Simulation summary

When GaO2Rb (space group I-42d, No. 122) is calculated with an optimally tuned hybrid with spin-orbit coupling, the calculated band gap is 6.1 eV.

We ran r2SCAN on Ga2U (space group P6/mmm, No. 191) and found that its calculated band gap is 0.0 eV. Measurements on it find a band gap of 0 eV (metallic, no gap).

We ran r2SCAN on GeNdNi (space group P4/nmm, No. 129) (remark: 4f levels left out) and found that its calculated band gap is 0.0 eV.

We ran r2SCAN on rutile titanium dioxide and found that its calculated band gap is 2.2 eV. When TiO2 (P42/mnm) is measured, the band gap is 3.0 eV (rutile, bulk).

We ran HSE06 on potassium hexafluorovanadate(V) (space group R-3m, No. 166) and found that its calculated band gap is 4.8 eV.

When HMoO5Rb3 (space group C2, No. 5) is calculated with r2SCAN, the calculated band gap is 3.6 eV.

We ran HSE06 on LaMg3P3 (space group Pnma, No. 62) and found that its calculated band gap is 1.1 eV.

When O2Pr2S3Sn (space group Pnma, No. 62) is calculated with HSE06 (remark: 4f levels left out), the calculated band gap is 2.9 eV.

We ran DD-r2SCANH with spin-orbit coupling on As2BaO11Ta2 (space group R32, No. 155) and found that its calculated band gap is 6.5 eV.

We ran HSE06 on sodium hexachlorohafnate (space group R-3, No. 148) and found that its calculated band gap is 5.5 eV.

When Mg3Pd5 (space group Pbam, No. 55) is calculated with r2SCAN, the calculated band gap is 0.0 eV.

When CsP2Ru2 (space group I4/mmm, No. 139) is calculated with r2SCAN, the calculated band gap is 0.0 eV.

We ran HSE06 on Mg3BN3 (space group P63/mmc) and found that its calculated band gap is 2.5 eV.

We ran DD-r2SCANH on scandium oxyfluoride (space group Pbca, No. 61) and found that its calculated band gap is 7.9 eV.

When TaON (space group P21) is calculated with r2SCAN, the calculated band gap is 1.8 eV. Measurements on TaON (P21/c) find a band gap of 2.4 eV.

When B2 LuPd is calculated with PBE, the calculated band gap is 0.0 eV.